According to r2SCAN, an O atom (bonded to 1 In and 3 Zn; 3.85 Å from the defect) at interstitial H (charge +1; as a hydroxyl; nearest metals Ga at 2.4 Å, Ga at 2.5 Å, In at 2.7 Å, Ga at 2.8 Å and In at 3.5 Å) in low-density a-InGaZnO4 model with ρ = 5.53 g·cm⁻³ (remark: such values missed their lab check; a learned potential made the glass) has a quadrupole coupling C_Q of ¹⁷O of -2.37 MHz and a field-gradient asymmetry η of 0.74.